LC-ωPBE predicts that a Si dangling bond (backed by three O) near the interface of SiO2 on Si0.75Ge0.25(110) strained to Si (4.3 Å into the amorphous SiO2 from interface 2, total charge 0, reaction: Si• + H2 → Si-H + H) (remark: one path at one site in one model; the reactants have a lower arrangement; the same calculation in HSE06 missed its lab check) has a forward barrier of 0.28 eV.
HSE06 hybrid DFT gives a Si dangling bond (backed by three Si, a centre of the Pb family) near the interface of SiO2 on Si(001) (model 3) (0.9 Å into the Si from interface 1, total charge 0, reaction: Si• + H2 → Si-H + H) (remark: one path at one site in one model; the released atom ends up bonded, not free; this method missed its lab check) a forward barrier of 1.13 eV, a reverse barrier of 0.63 eV and a reaction energy (final less initial state) of 0.50 eV.
HISS predicts that a regular Si-O bond near the interface of nitrided SiO2 on 4H-SiC(11-20) (0.7 Å into the amorphous SiO2 from interface 1, total charge 0, reaction: Si-O + H2O → Si-OH + H-O) (remark: one path at one site in one model; may include a change elsewhere in the stack; not checked against measurements) has a forward barrier of 1.48 eV, a reverse barrier of 0.33 eV and a reaction energy (final less initial state) of 1.14 eV.
HSE06 hybrid DFT gives near-interface oxygen vacancy in a-HfO₂/a-In₃GaZn₂O₈ (6.4 Å into the amorphous In3GaZn2O8 from interface 1, total charge +2, reaction: H in the O vacancy + H on a nearby anion → the vacancy + H2) (remark: one path at one site in one model; the reactants have a lower arrangement; not checked against measurements) a forward barrier of 1.31 eV and a reaction energy (final less initial state) of 0.53 eV.